crystal & functional & valence offset (film less substrate) [eV] & conduction offset (film less substrate) [eV] \\
\hline
Pm-3m CsCl(110)/I4mm BaSrTi2O6(100) [perovskite (110)] interface & r2SCAN+rVV10 with HSE06 band edges & -0.45 & 2.83 \\
R-3m Sr3P2O8(0001)/C2/c CaAl4O7(100) interface & r2SCAN+rVV10 with HSE06 band edges & 0.44 & 2.10 \\